substitutional Zn on the Al sublattice at the Σ5 (310)/[001] STGB in θ-CuAl₂, A = 0.91 nm² per solute by r2SCAN (remark: not checked against measurements) => ΔE_seg for the lowest-energy segregation site, bulk CuAl₂ substitutional reference (negative = attractive) -0.23 eV